Crystal & Case & Theory & Remark & Result \\
\hline
Si(100)-(2×1) with F-saturated dimers (1 F on each dimer Si) & one impact of a neutral 50 eV Ar atom, incidence angle 75° to the normal, impact parameters 0.63 Å (F, 1.5 Å above the top) and 1.83 Å (F, 1.5 Å above the top), 0 K, depth zero at the highest host atom, positive inward, negative outward & r²SCAN molecular dynamics & one trajectory, not a mean & depth of the incident particle at 142.5 fs -5.62 Å \\
rearranged form of amorphous Si3N4 with NH2 and NH & one impact of a neutral 25 eV H atom, incident along the normal, on a line that passes 1.12 Å from N 4.2 Å below the top and 0.41 Å from Si 5.2 Å below the top, slab at 0 K, depths below the host's highest atom, negative above it & r²SCAN molecular dynamics & the slab is thin for this impact; one trajectory, not a mean; a learned potential made the glass & depth of the incident particle at 5.6 fs 2.89 Å; depth of the incident particle at 6.5 fs 3.52 Å; depth of the incident particle at 8.5 fs 4.64 Å; depth of the incident particle at 13.1 fs 4.67 Å; depth of the incident particle at 20 fs 5.81 Å; depth of the incident particle at 26.2 fs 7.59 Å \\
reconstructed F-terminated a-SiO$_{2}$ surface & one impact of a neutral 35 eV Ar atom, incident along the normal, aimed at a point 0.1 Å from the highest atom, which is F, on a line that passes 0.10 Å from F 0.8 Å above the top and 1.02 Å from Si 0.4 Å below the top, slab at 0 K, depths below the host's highest atom, negative above it & r²SCAN molecular dynamics & the slab is thin for this impact; one trajectory, not a mean; a learned potential made the glass & depth of the incident particle at 55.7 fs -0.90 Å; depth of the incident particle at 81.7 fs -0.31 Å; depth of the incident particle at 230.4 fs 2.65 Å; depth of the incident particle at 402.4 fs 3.44 Å; depth of the incident particle at 588.4 fs 1.38 Å; depth of the incident particle at 831.4 fs -1.55 Å \\
bare W(110) & one impact of a neutral 75 eV Ar atom, incident along the normal, aimed at a point 0.1 Å from the middle of the widest gap between the top atoms, on a line that passes 1.57 Å from W at the top and 1.73 Å from W at the top, slab at 0 K, depths below the host's highest atom, negative above it & r²SCAN molecular dynamics & one trajectory, not a mean & depth of the incident particle at 22.2 fs -0.09 Å; depth of the incident particle at 26.7 fs 0.55 Å; depth of the incident particle at 31.5 fs 1.05 Å; depth of the incident particle at 74.8 fs 1.29 Å; depth of the incident particle at 183.5 fs 0.52 Å; depth of the incident particle at 248.4 fs -1.31 Å \\